Computed values

thermal atomic layer deposition of Ru on Ru(0001) using RuH2(PF3)4, O2 and H2, pulsed in that order, doses: 10 Pa for 2 s then 100 Pa for 10 s then 100 Pa for 10 s, with 5 s purges
functional: a mean-field microkinetic model on optB88-vdW//rev-vdW-DF2 (worse than guessing on published processes)
remark: this model missed its lab check; near this end, growth that counts as self-limited may still rise with the dose
lower bound of the atomic layer deposition temperature window, scanned over 50–400 °C: 350 °C
upper bound of the ALD temperature window, 50–400 °C scan: 400 °C